| Compound | Space group | Method | Result |
|---|---|---|---|
| SnIr₂Ti₂ | P4/mbm | r²SCAN | interband ε2 (3 eV) 23; interband ε2 (5 eV) 12 |
| TaTi₄C₄ | I4/m | r²SCAN | interband ε2 (3 eV) 13; interband ε2 (5 eV) 11 |
| CuMnLaC | P4/nmm | r²SCAN | interband ε2 (0.5 eV) 42; interband ε2 (0.75 eV) 39; interband ε2 (1 eV) 34; interband ε2 (1.25 eV) 32; interband ε2 (1.5 eV) 26; interband ε2 (2 eV) 17 |
| La₅Sb₄Te | Immm | r2SCAN+rVV10 | interband ε2 (3 eV) 10; interband ε2 (5 eV) 9.6 |
| Au₂Sr | Imma | r²SCAN | interband ε2 (0.5 eV) 42; interband ε2 (0.75 eV) 20; interband ε2 (1 eV) 10; interband ε2 (1.25 eV) 6.9; interband ε2 (1.5 eV) 6.9; interband ε2 (2 eV) 13 |
| CuRh₄Zr₅ | P4/mmm | r²SCAN | interband ε2 (0.5 eV) 75; interband ε2 (0.75 eV) 48; interband ε2 (1 eV) 43; interband ε2 (1.25 eV) 29; interband ε2 (1.5 eV) 17; interband ε2 (2 eV) 11 |
| Ag₃Y | Pmmn | r²SCAN | interband ε2 (0.5 eV) 87; interband ε2 (0.75 eV) 53; interband ε2 (1 eV) 30; interband ε2 (1.25 eV) 22; interband ε2 (1.5 eV) 15; interband ε2 (2 eV) 12 |
| Nb2Be17 | R-3m | r²SCAN | interband ε2 (3 eV) 14; interband ε2 (5 eV) 12 |
| BiSnAu₂ | R-3m | r²SCAN | interband ε2 (3 eV) 5.9; interband ε2 (5 eV) 3.2 |
| ScNiPt2 | P4/mmm | r²SCAN | interband ε2 (0.5 eV) 14; interband ε2 (0.75 eV) 23; interband ε2 (1 eV) 24; interband ε2 (1.25 eV) 22; interband ε2 (1.5 eV) 26; interband ε2 (2 eV) 33 |
| YScNiRu | P4mm | r²SCAN | interband ε2 (3 eV) 13; interband ε2 (5 eV) 10 |
| Sn₂PdSrSi | I4mm | r²SCAN | interband ε2 (3 eV) 17; interband ε2 (5 eV) 5.1 |
| Ga₄CuPdSc₂ | Amm2 | r²SCAN | interband ε2 (3 eV) 14; interband ε2 (5 eV) 9.7 |
| Ga₂Pd₂YLa | P-3m1 | r²SCAN | interband ε2 (3 eV) 8.9; interband ε2 (5 eV) 6.5 |
| Ga₄Ru₅Ta | P4/mmm | r²SCAN | interband ε2 (3 eV) 16; interband ε2 (5 eV) 9.6 |
| NbZrGeC | P-3m1 | r²SCAN | interband ε2 (0.5 eV) 56; interband ε2 (0.75 eV) 43; interband ε2 (1 eV) 37; interband ε2 (1.25 eV) 22; interband ε2 (1.5 eV) 21; interband ε2 (2 eV) 20 |
| Zn₃Pt₂RhZr₃ | P-62m | r²SCAN | interband ε2 (0.5 eV) 112; interband ε2 (0.75 eV) 48; interband ε2 (1 eV) 36; interband ε2 (1.25 eV) 19; interband ε2 (1.5 eV) 16; interband ε2 (2 eV) 22 |
| SnAuSc₂ | I4/mmm | r²SCAN | interband ε2 (0.5 eV) 40; interband ε2 (0.75 eV) 36; interband ε2 (1 eV) 22; interband ε2 (1.25 eV) 15; interband ε2 (1.5 eV) 11; interband ε2 (2 eV) 9.1 |
| Ga₂Y₄Si₅ | P2/m | r²SCAN | interband ε2 (3 eV) 16; interband ε2 (5 eV) 8.9 |
| In₂ZnPd₂Mg₅ | P4/mbm | r²SCAN | interband ε2 (3 eV) 5.7; interband ε2 (5 eV) 2.8 |
| SnPtBa₂ | P2₁/m | r²SCAN | interband ε2 (0.5 eV) 27; interband ε2 (0.75 eV) 13; interband ε2 (1 eV) 12; interband ε2 (1.25 eV) 23; interband ε2 (1.5 eV) 16; interband ε2 (2 eV) 10 |
| Y2Cu2In | P4/mbm | r²SCAN | interband ε2 (3 eV) 13; interband ε2 (5 eV) 6.0 |
| ScHfSe3 | C2/m | r²SCAN | interband ε2 (0.5 eV) 4.9; interband ε2 (0.75 eV) 2.1; interband ε2 (1 eV) 2.5; interband ε2 (1.25 eV) 3.6; interband ε2 (1.5 eV) 3.9; interband ε2 (2 eV) 1.8 |
| Sn₃PtPdRhLa₃ | P-6 | r²SCAN | interband ε2 (0.5 eV) 17; interband ε2 (0.75 eV) 12; interband ε2 (1 eV) 21; interband ε2 (1.25 eV) 23; interband ε2 (1.5 eV) 30; interband ε2 (2 eV) 20 |
| In₃CuSr₂ | Fmmm | r²SCAN | interband ε2 (3 eV) 9.0; interband ε2 (5 eV) 4.4 |
| InNi₅Se | P4/mmm | r²SCAN | interband ε2 (0.5 eV) 66; interband ε2 (0.75 eV) 61; interband ε2 (1 eV) 63; interband ε2 (1.25 eV) 43; interband ε2 (1.5 eV) 29; interband ε2 (2 eV) 17 |
| SnRuBaP | P4/nmm | r2SCAN+rVV10 | interband ε2 (3 eV) 8.0; interband ε2 (5 eV) 7.1 |
| antiperovskite SnFe₃N | - | r²SCAN | interband ε2 (0.5 eV) 52; interband ε2 (0.75 eV) 35; interband ε2 (1 eV) 29; interband ε2 (1.25 eV) 26; interband ε2 (1.5 eV) 31; interband ε2 (2 eV) 19 |
| Zn₉Ni₃Hf | C2/m | r²SCAN | interband ε2 (3 eV) 14; interband ε2 (5 eV) 8.3 |
| BaMgIrAl2 | P4/mmm | r²SCAN | interband ε2 (0.5 eV) 7.4; interband ε2 (0.75 eV) 7.7; interband ε2 (1 eV) 6.7; interband ε2 (1.25 eV) 7.1; interband ε2 (1.5 eV) 8.0; interband ε2 (2 eV) 13 |
| Bi₆InCa₂ | C2/m | r2SCAN+rVV10 | interband ε2 (3 eV) 12; interband ε2 (5 eV) 5.5 |
| Y12Cu6In | Im-3 | r²SCAN | interband ε2 (3 eV) 7.9; interband ε2 (5 eV) 5.7 |